{"compound": "YNbSi", "space_group": "P4/nmm", "method": "GGA-PBEsol", "a-axis length [angstrom]": 3.963, "lattice constant c [angstrom]": 7.705, "density [g/cc]": 5.761, "average nearest-neighbour interatomic distance [angstrom]": 2.785}
{"compound": "Hf3ZrRh2", "space_group": "P4/mmm", "method": "GGA-PBEsol", "density [g/cc]": 12.50, "average nearest-neighbour interatomic distance [angstrom]": 2.840, "a-axis length [angstrom]": 3.265, "lattice constant c [angstrom]": 10.38, "average of the 14 shortest interatomic distances from the Zr site [angstrom]": 3.210}
{"compound": "Co2ZnSi", "space_group": "Cmmm", "method": "rMS-RPBEl", "average volume per atom [A^3/atom]": 11}
{"compound": "AlB2N3", "space_group": "Cm, monoclinic", "method": "HSE", "computed E_g [eV]": 4.0}
{"compound": "AuF2", "space_group": "Cmce, orthorhombic", "method": "vdW-DF2", "DOS near E_F (about ±0.4 eV) [states/eV per atom]": 0.484}
{"compound": "Cu2GeS2Te", "space_group": "Cm, monoclinic", "method": "HSE", "remark": "doubtful", "computed E_g [eV]": 1.2}
{"compound": "AgAl4", "space_group": "R-3m, rhombohedral", "method": "GGA-PBEsol", "remark": "without LO-TO splitting", "highest phonon wavenumber at q = 0 (without LO–TO splitting) [cm⁻¹]": 318}
{"compound": "1T-TiS2", "space_group": "P-3m1", "method": "HSE06+D3(BJ)", "remark": "without LO-TO splitting", "highest phonon wavenumber at q = 0 (without LO–TO splitting) [cm⁻¹]": 415}